InGa2Al3P5N (space group Cm) by PBE => cell volume per atom 20.0 Å³ per atom
RbMo3Te3(0001) surface (space group P6_3/m), t_film = 9.1 Å by PBE (remark: doubtful: it includes the strain energy of another functional's geometry) => γ_surf 0.68 J m⁻²
Ge2SiN4 (space group Pm), O incorporated on the N sublattice (site 2 of 8), doped with 12.5% oxygen by SCAN => total spin magnetic moment of the cell 0.992 μB, highest spin magnetic moment among all atomic sites 0.335 μB
BaPd2SbBi(010) surface (space group Pmm2), t_film = 17.1 Å by r2SCAN (remark: doubtful: it includes the strain energy of another functional's geometry) => γ_surf 0.65 J m⁻²